- Ge3Si2 (I-4m2), neutral Ge vacancy (site 4 of 4), 30-atom cell, Ge-rich: vdW-DF3-opt1 (remark: doubtful: it includes the strain energy of another functional's geometry) defect formation energy 3.38 eV
- RbNa5As2 (rubidium sodium arsenide) (No. 71), (010) face, d_slab = 4.5 Å: HSE06 electron affinity 2.04 eV